First-principles data

* gas-phase protolysis CoCp(CO)2 + N2H4 → Co(NH2NH)(CO)2 + CpH: ωB97X-D3(BJ) internuclear separation of the reacting Co–C bond in the first reactant 2.06 Å, Mayer bond order in reactant 1 of the Co–C bond involved in the reaction 2.08, Hirshfeld stockholder charge of the first reactant's cobalt atom 0.00 e, H–N interatomic distance for the bond undergoing reaction in the second reactant 1.02 Å, Mayer bond order of the second reactant's reacting hydrogen–nitrogen bond 0.99
* gaseous Co(CO)(NO)(PF3), name: carbonyl(nitrosyl)(trifluorophosphine)cobalt: ωB97X-D3(BJ) Co-C internuclear distance 1.836 Å, Co-N internuclear distance 1.702 Å, Co-P internuclear distance 2.130 Å, angle between the Co–C and Co–N bonds 123 deg, angle between the Co–C and Co–P bonds 106 deg, angle between the Co–N and Co–P bonds 119 deg
* gas-phase ligand exchange CoCp2 + AlH3 → CoHCp + AlH2Cp: ωB97X-D3(BJ) internuclear separation of the reacting Co–C bond in the first reactant 2.08 Å, Mayer bond order in reactant 1 of the Co–C bond involved in the reaction 2.18, Hirshfeld stockholder charge of the first reactant's cobalt atom 0.12 e, Al–H interatomic distance for the bond undergoing reaction in the second reactant 1.59 Å, Mayer bond order of the second reactant's reacting aluminum–hydrogen bond 0.95, Hirshfeld partial charge on the Al atom of the second reactant 0.49 e
* the reactant complex of the gas-phase reaction CoCp(CO)2 + Si(OH)(NH2)3 → Co(OSi(NH2)3)(CO)2 + CpH, singlet; second reactant: a molecular model of a silanol on nitride; surface modeled: silicon nitride: ωB97X-D3(BJ) cobalt–carbon distance for the bond that the reaction cleaves 2.06 Å, Mayer bond index of the Co-C bond that the reaction cleaves 2.16, hydrogen–oxygen distance for the bond that the reaction cleaves 0.97 Å, Mayer bond index of the H-O bond that the reaction cleaves 0.89, r_Co–O (bond formed during the reaction) 3.42 Å, Mayer bond order of the new Co–O bond made by the reaction 0.00
* gas-phase reaction Co(CH2CHCH2)(CO)3 + HCl → CoCl(CO)3 + CH3CHCH2: ωB97X-D3(BJ) internuclear separation of the reacting Co–C bond in the first reactant 1.99 Å, Mayer bond order in reactant 1 of the Co–C bond involved in the reaction 1.93, Hirshfeld stockholder charge of the first reactant's cobalt atom -0.02 e, H–Cl interatomic distance for the bond undergoing reaction in the second reactant 1.28 Å, Mayer bond order of the second reactant's reacting hydrogen–chlorine bond 0.99
* the transition state of the gas-phase silylation CoCp(CO)2 + SiH4 → Co(SiH3)(CO)2 + CpH, triplet path: ωB97X-D3(BJ) d(Co–C) of the breaking bond 2.13 Å, Co-C Mayer bond order (breaking bond) 1.12, d(H–Si) of the breaking bond 2.05 Å, H-Si Mayer bond order (breaking bond) 0.26, bond-forming Co···Si distance 2.36 Å, MBO of the forming Co–Si bond 0.70